DFT results

* WS2, two-dimensional structure: RPBE ionisation energy 5.6 eV
* trigonal Cu2InGaO4 [P-3m1, no. 164], under 12 GPa pressure: GW (G0W0 from PBE) calculated bandgap energy 1.8 eV
* monoclinic RbAlPBr [Cc, no. 9], (100) in-plane biaxial strain of +1%: GGA-PBEsol (remark: doubtful) harmonic mean of the directional hole effective masses 2.094 m_e
* hexagonal TaP [P-62m, no. 189]: PET-MAD-S 1.6 (machine-learned potential) mean atomic volume 18 Å³/atom
* RuCoNiSi6 [Imm2]: PET-OMat-S (machine-learned potential) E_f -0.4 eV per atom
* monoclinic PbTi2VO7 [P2_1/m, no. 11]: r²SCAN highest spin magnetic moment among all atomic sites 1.040 μB
* rhombohedral GaScO3 [R3m, no. 160]: HSE calculated bandgap energy 3.7 eV
* cubic Re3Si [Pm-3n, no. 223]: GGA-PBEsol crystallographic density Dx 17.32 g cm⁻³, mean NN distance 2.485 Å, unit-cell edge length a 4.827 Å, ⟨d⟩ from the Re site to its 14 NNs 2.805 Å